r2SCAN+rVV10 predicts that tetrakis(dimethylamido)hafnium adsorbed on a full inhibitor layer of phenol (bound by phenol → C6H5O* + ½ H2; 2.7 per nm²) on bare W(110) surface (lateral cell area: 1.48 nm²) has a smallest separation between an Hf atom of the molecule and an H atom of an inhibitor of 3.11 Å, a height of the precursor's Hf relative to the undisturbed layer's topmost non-H atom of 1.3 Å and a q_Bader of the adsorbed molecule of 0.02 e.
r2SCAN+rVV10 predicts that tetrakis(dimethylamido)hafnium adsorbed on a full inhibitor layer of aniline (bound by aniline → C6H6N* + ½ H2; 4.0 per nm²) on (0001) face of ruthenium with atomic oxygen adsorbed in one of every four hcp hollows (2×2 periodicity) (lateral cell area: 1.76 nm²) has a smallest separation between an Hf atom of the molecule and an H atom of an inhibitor of 3.23 Å, a height of the precursor's Hf relative to the undisturbed layer's topmost non-H atom of 3.2 Å and a q_Bader of the adsorbed molecule of 0.01 e.